Simulation summary

optB88-vdW//rev-vdW-DF2 gives dissociation of adsorbed HCl into Cl and H on the mixed Al/Rh-terminated (110) surface of RhAl at an O precoverage of 8.9 per nm² (slab area 1.01 × 10⁻¹⁴ cm² per cell) (remark: not checked against measurements; the surface itself rearranges; an adsorbed state may be short-lived; only a state on top of the layer, and a chemisorbed one may have been missed; may include a further rebuilding of the surface) a ΔE of reaction with adsorbates at infinite separation of -1.22 eV.

optB88-vdW//rev-vdW-DF2 gives the AlH(CH3)2Cl + RuCl(CO)3 → Ru(CH3)Cl(CO)3 + AlH(CH3)Cl reaction with all species adsorbed on Al/Ru-terminated RuAl(110) (remark: this method puts whole depositions too far uphill) a ΔE of reaction with adsorbates at infinite separation of -0.70 eV.

optB88-vdW//rev-vdW-DF2 predicts that the bond-breaking step CH3CH* → CH3* + CH* on C54-TiSi2(131) (a < b < c) terminated in Si/Ti (remark: not checked against measurements) has a ΔE of reaction with adsorbates at infinite separation of 0.04 eV.

rev-vdW-DF2 gives the reaction TiO(CH3CH(CH3)O)2* → TiO(CH3CH(CH3)O)* + CH3CH(CH3)O* on N/Ti-terminated TiN(100) (remark: this method puts whole depositions too far uphill) a ΔE of reaction with adsorbates at infinite separation of 1.24 eV.

r²SCAN+rVV10 predicts that the reaction BH3(g) → BH2* + H* (dissociative adsorption) at two neighbouring top atoms (bare C and bare C) on otherwise H-covered diamond(111) (0.88 nm² cell) (remark: not checked against measurements; a structure isn't fully relaxed; its electronic state is in doubt) has a product energy referenced to the separated reactants of -3.77 eV.

optB88-vdW//rev-vdW-DF2 gives the reaction CH3C(CH2)(CH3)NH2* + O* → CH3C(CH)(CH3)NH2* + OH* on W(110) (remark: not checked against measurements) a ΔE of reaction with adsorbates at infinite separation of 0.62 eV.

RPBE//rev-vdW-DF2 predicts that the surface reaction SiH3SiH(a) → SiH3(a) + SiH(a) on ZrSi2(021) terminated by Si (cell with c < a < b) (remark: not checked against measurements; a bond is so stretched that an adsorbate may be little more than its pieces) has a ΔE of reaction with adsorbates at infinite separation of -0.78 eV.

rev-vdW-DF2 on r²SCAN+rVV10 geometries predicts that the reaction Ta-N + NH3 → Ta-NH2 + H-N of one molecule with one Ta-N bond in a-Ta3N5 (lowest value found among bonds of this type) (remark: the same calculation in r2SCAN+rVV10 missed its lab check on reaction energies; a learned potential made the glass; the search is unsure in glasses with a metal; the attacked bond doesn't fully break) has a ΔEr with respect to the isolated gas molecule and the empty glass host (exothermic if < 0) of -0.50 eV.